the aqueous cleavage of the Si-C bond of SiF3-CH2NH2 (a cluster model of a low-k film, as made or after a plasma) by water (associative mechanism, in pure water, 3 extra water molecules treated explicitly) was studied in DLPNO-CCSD(T)/CBS//B3LYP-D4 plus ωB97M-V/SMD solvation (remark: this method missed its lab check), where its Gibbs energy of the product complex relative to the separated reactants (25 °C) equals -158.7 kJ/mol.
Sn-O bond breaking by HF2⁻(aq) in SnO2 modeled as a Sn(OH)3-OSn(OH)3 cluster (extra explicit waters: 3, etchant: 1 M, path: new group binds to the metal first) was studied in r2SCAN-D4/SMD//B3LYP-D4 (remark: this method missed its lab check; includes the metal's uptake of water; the metal may hold too few waters; forms with a further bridge, which can be much lower, were left out), where its Gibbs energy of the product complex relative to the separated reactants (25 °C) equals -147.6 kJ/mol.
the aqueous cleavage of the Si-N bond of Si(NH2)(OH)2-NHSiH3 (a cluster model of silicon nitride) by F⁻ with NH4⁺ (3 further explicit waters, etchant at 1 mol/L, its parts already together, associative path) was studied in r2SCAN-D4/SMD//B3LYP-D4 (remark: this method missed its lab check), where its Gibbs energy of the product complex relative to the separated reactants (25 °C) equals -47.5 kJ/mol.
Within PBE0-D3(BJ)/SMD//B3LYP-D4, the breaking of the Si–N bond by two molecules of aqueous HF in a Si(NHSiH3)(NH2)2-NHSiH3 cluster representing silicon nitride (associative route in 1 M pre-associated etchant with 3 extra explicit solvent waters) (remark: this method missed its lab check) is found to have a Gibbs energy of the product complex relative to the separated reactants (25 °C) of -110.6 kJ/mol.
the aqueous cleavage of the Si-O bond of Si(OH)2-O in the ring Si(OH)2O(Si(OH)2O)3 (a cluster model of SiO2) by water (helped by H3PO4) (3 further explicit waters, etchant at 1 mol/L, associative path) was studied in PBE0-D3(BJ)/SMD//B3LYP-D4 (remark: this method missed its lab check), where its Gibbs energy of the product complex relative to the separated reactants (25 °C) equals 3.8 kJ/mol.
Within r2SCAN-D4/SMD//B3LYP-D4, Si-Si bond cleavage by aqueous OH⁻ at SiH2-SiH2 in the SiH2(SiH2)4 ring cluster model of amorphous silicon (3 additional explicit water molecules, 1 M etchant, associative mechanism) (remark: this method missed its lab check) is found to have a Gibbs energy of the product complex relative to the separated reactants (25 °C) of -76.6 kJ/mol.
Si-Ge bond breaking by NH2O⁻(aq) in SiGe modeled as a SiH2(OH)-GeH3 cluster (3 additional explicit water molecules, 1 M etchant, associative mechanism) was studied in ωB97M-V/SMD//B3LYP-D4 (remark: this method missed its lab check), where its Gibbs energy of the product complex relative to the separated reactants (25 °C) equals -100.2 kJ/mol.
Within ωB97M-V/C-PCM//B3LYP-D4, Si–H bond cleavage in Si(OH)3-H via acid hydrolysis with H3O⁺ in water (3 additional explicit water molecules, 1 M etchant, associative mechanism) (remark: this method missed its lab check; a structure keeps a stray imaginary mode; probably too high, as the hydronium must stay beside the bond) is found to have a Gibbs energy of the product complex relative to the separated reactants (25 °C) of -40.1 kJ/mol.
Within PBE0-D3(BJ)/SMD//B3LYP-D4, the breaking of the W-O bond in a cluster model of WO3, WO2(OH)-OWO2OH, on reaction with F⁻ in the aqueous phase (extra explicit waters: 4, etchant: 1 M, path: new group binds to the metal first) (remark: this method missed its lab check; includes the metal's uptake of water; the metal may hold too few waters; forms with a further bridge, which can be much lower, were left out) is found to have a Gibbs energy of the product complex relative to the separated reactants (25 °C) of -57.8 kJ/mol.
Within ωB97M-V/C-PCM//B3LYP-D4, the aqueous cleavage of the Zn-O bond of Zn(OH)(H2O)2-OIn(OH)2(H2O) (a cluster model of an oxide of In, Ga, Zn or Sn, such as IGZO or ITO) by H2O2 (keeping its O-O bond) (extra explicit waters: 3, etchant: 1 M, path: new group binds to the metal first) (remark: this method missed its lab check; includes the metal's uptake of water; the metal may hold too few waters; forms with a further bridge, which can be much lower, were left out) is found to have a Gibbs energy of the product complex relative to the separated reactants (25 °C) of -6.6 kJ/mol.
Within PBE0-D3(BJ)/SMD//B3LYP-D4, TaO(OH)2-OTaO(OH)2 + NH2OH(aq) (Ta–O cleavage, attack via the etchant's O, Ta2O5 cluster model) (extra explicit waters: 3, etchant: 1 M, path: new group binds to the metal first) (remark: this method missed its lab check; includes the metal's uptake of water; the metal may hold too few waters; forms with a further bridge, which can be much lower, were left out) is found to have a Gibbs energy of the product complex relative to the separated reactants (25 °C) of -39.0 kJ/mol.
Within ωB97M-V/SMD//B3LYP-D4, the aqueous cleavage of the Si-O bond of SiF3-OSi(CH3)3 (a cluster model of a silylated oxide or low-k film) by water (associative mechanism, in pure water, 3 extra water molecules treated explicitly) (remark: this method missed its lab check) is found to have a Gibbs energy of the product complex relative to the separated reactants (25 °C) of 28.3 kJ/mol.
the breaking of the Zr-O bond in a cluster model of ZrO2, Zr(OH)F2-OZr(OH)3, on reaction with F⁻ in the aqueous phase (extra explicit waters: 3, etchant: 1 M, path: new group binds to the metal first) was studied in LC-ωPBE-D3(BJ)/SMD//B3LYP-D4 (remark: this method missed its lab check; includes the metal's uptake of water; the metal may hold too few waters; forms with a further bridge, which can be much lower, were left out), where its Gibbs energy of the product complex relative to the separated reactants (25 °C) equals -81.4 kJ/mol.
the aqueous cleavage of the P-O bond of PO(OH)2-OSi(OH)3 (a cluster model of phosphosilicate glass) by water (3 further explicit waters, in pure water, associative path) was studied in r2SCAN-D4/SMD//B3LYP-D4 (remark: this method missed its lab check), where its Gibbs energy of the product complex relative to the separated reactants (25 °C) equals -23.9 kJ/mol.
Within DLPNO-CCSD(T)/CBS//B3LYP-D4 plus ωB97M-V/SMD solvation, the aqueous cleavage of the Si-Si bond of Si(NH2)3-SiH3 (a cluster model of silicon-rich nitride) by OH⁻ (3 further explicit waters, etchant at 1 mol/L, associative path) (remark: this method missed its lab check) is found to have a Gibbs energy of the product complex relative to the separated reactants (25 °C) of -98.0 kJ/mol.
W-O bond breaking by HF2⁻(aq) in WO3 modeled as a WO2(OH)-OWO2OH cluster (extra explicit waters: 6, etchant: 1 M, path: new group binds to the metal first) was studied in ωB97M-V/SMD//B3LYP-D4 (remark: this method missed its lab check; includes the metal's uptake of water; the metal may hold too few waters; forms with a further bridge, which can be much lower, were left out), where its Gibbs energy of the product complex relative to the separated reactants (25 °C) equals -82.0 kJ/mol.
the aqueous cleavage of the Si-O bond of Si(OSiH3)(OH)2-OSiH3 (a cluster model of SiO2) by H3PO4 (6 further explicit waters, etchant at 1 mol/L, associative path) was studied in PBE0-D3(BJ)/SMD//B3LYP-D4 (remark: this method missed its lab check), where its Gibbs energy of the product complex relative to the separated reactants (25 °C) equals 30.5 kJ/mol.
wet-etch cleavage of the Si–Sb linkage in SiH2(OH)–SbH2 by NH2O⁻ in aqueous solution, a cluster model for antimony-doped silicon (3 additional explicit water molecules, 1 M etchant, associative mechanism) was studied in DLPNO-CCSD(T)/CBS//B3LYP-D4 plus ωB97M-V/SMD solvation (remark: this method missed its lab check), where its Gibbs energy of the product complex relative to the separated reactants (25 °C) equals -81.0 kJ/mol.
the aqueous cleavage of the Si-B bond of SiH2(OH)-BH3⁻ (a cluster model of boron-doped silicon) by F⁻ with NH4⁺ (3 further explicit waters, etchant at 1 mol/L, its parts already together, direct path with no adduct) was studied in PBE0-D3(BJ)/SMD//B3LYP-D4 (remark: this method missed its lab check), where its Gibbs energy of the product complex relative to the separated reactants (25 °C) equals -52.8 kJ/mol.
the aqueous cleavage of the Si-O bond of SiF3-OSiH3 (a cluster model of SiO2) by HF2⁻ (4 further explicit waters, etchant at 1 mol/L, associative path) was studied in PBE0-D3(BJ)/SMD//B3LYP-D4 (remark: this method missed its lab check), where its Gibbs energy of the product complex relative to the separated reactants (25 °C) equals -35.4 kJ/mol.
Within ωB97M-V/C-PCM//B3LYP-D4, the reaction Si(OH)3-OAl(OH)2(H2O) + H2O assisted by H3PO4 (aqueous Si–O cleavage, Al silicate cluster model) (3 additional explicit water molecules, 1 M etchant, associative mechanism) (remark: this method missed its lab check; includes the metal's uptake of water; the metal may hold too few waters; forms with a further bridge, which can be much lower, were left out) is found to have a Gibbs energy of the product complex relative to the separated reactants (25 °C) of 7.1 kJ/mol.
aqueous-phase Ga–O bond scission by HF + H3O⁺ in the Ga2O3 model cluster Ga(OH)F(H2O)-OGa(OH)2(H2O) (via initial addition of the incoming ligand to the metal, 1 M etchant as a preformed complex, 3 added explicit waters) was studied in ωB97M-V/SMD//B3LYP-D4 (remark: this method missed its lab check; includes the metal's uptake of water; the metal may hold too few waters; forms with a further bridge, which can be much lower, were left out), where its Gibbs energy of the product complex relative to the separated reactants (25 °C) equals -64.2 kJ/mol.
the aqueous cleavage of the Zr-N bond of ZrF3-NH2 (a cluster model of the oxidised surface of a nitride of Zr) by H2O2 (keeping its O-O bond) (3 further explicit waters, etchant at 1 mol/L, a path on which the metal first binds the new group) was studied in ωB97M-V/C-PCM//B3LYP-D4 (remark: this method missed its lab check; includes the metal's uptake of water; the metal may hold too few waters), where its Gibbs energy of the product complex relative to the separated reactants (25 °C) equals -191.0 kJ/mol.
Within PBE0-D3(BJ)/SMD//B3LYP-D4, the wet-etch step in which H3PO4 in water breaks the Si-O bond of the SiO2 cluster model SiF3-OSi(OH)3 (1 extra explicit H2O, 1 M etchant, associative mechanism) (remark: this method missed its lab check) is found to have a Gibbs energy of the product complex relative to the separated reactants (25 °C) of 25.9 kJ/mol.
Within ωB97M-V/SMD//B3LYP-D4, the oxidation of SiF3–Ge(GeH3)3 (SiGe model cluster) at the Si–Ge bond by CH3COOOH(aq) (1 M etchant, +3 explicit H2O, multi-step oxidation) (remark: this method missed its lab check) is found to have a Gibbs energy of the product complex relative to the separated reactants (25 °C) of -442.5 kJ/mol.
Within PBE0-D3(BJ)/SMD//B3LYP-D4, the wet-etch step in which HF in water breaks the Si-Ge bond of the SiGe cluster model SiH2(GeH3)-GeH3 (1 extra explicit H2O, 1 M etchant, associative mechanism) (remark: this method missed its lab check; a structure keeps a stray imaginary mode) is found to have a Gibbs energy of the product complex relative to the separated reactants (25 °C) of -25.3 kJ/mol.
the aqueous cleavage of the Ge-O bond of Ge(OH)3-OGe(OH)3 (a cluster model of GeO2) by water (6 further explicit waters, in pure water, associative path) was studied in r2SCAN-D4/SMD//B3LYP-D4 (remark: this method missed its lab check), where its Gibbs energy of the product complex relative to the separated reactants (25 °C) equals -2.1 kJ/mol.
Si–O bond cleavage in SiH2(OSiH3)–OSiH3 (HSQ cluster model) by H3PO4 in aqueous solution (3 additional explicit water molecules, 1 M etchant, associative mechanism) was studied in ωB97M-V/SMD//B3LYP-D4 (remark: this method missed its lab check), where its Gibbs energy of the product complex relative to the separated reactants (25 °C) equals 30.2 kJ/mol.
the aqueous cleavage of the Si-Si bond of Si(OH)3-SiH2PH2 (a cluster model of phosphorus-doped silicon) by HF (3 additional explicit water molecules, 1 M etchant, associative mechanism) was studied in DLPNO-CCSD(T)/CBS//B3LYP-D4 plus ωB97M-V/SMD solvation (remark: this method missed its lab check), where its Gibbs energy of the product complex relative to the separated reactants (25 °C) equals -110.7 kJ/mol.
Within LC-ωPBE-D3(BJ)/SMD//B3LYP-D4, the aqueous cleavage of the Sn-O bond of Sn(CH3)2(OH)-OSn(OH)2CH3 (a cluster model of a tin-oxo resist) by HF2⁻ (3 further explicit waters, etchant at 1 mol/L, a path on which the metal first binds the new group) (remark: this method missed its lab check; includes the metal's uptake of water; the metal may hold too few waters; forms with a further bridge, which can be much lower, were left out) is found to have a Gibbs energy of the product complex relative to the separated reactants (25 °C) of -22.1 kJ/mol.
Within r2SCAN-D4/SMD//B3LYP-D4, the aqueous cleavage of the Mo-O bond of MoO2(OH)-OMoO2OH (a cluster model of MoO3) by H3PO4 (4 further explicit waters, etchant at 1 mol/L, a path on which the metal first binds the new group) (remark: this method missed its lab check; includes the metal's uptake of water; the metal may hold too few waters; forms with a further bridge, which can be much lower, were left out) is found to have a Gibbs energy of the product complex relative to the separated reactants (25 °C) of -12.1 kJ/mol.
the Ge-Ge bond-breaking attack of HF2⁻(aq) on the Ge(OH)2F-GeH3 cluster model of germanium (3 additional explicit water molecules, 1 M etchant, associative mechanism) was studied in ωB97M-V/C-PCM//B3LYP-D4 (remark: this method missed its lab check), where its Gibbs energy of the product complex relative to the separated reactants (25 °C) equals -12.0 kJ/mol.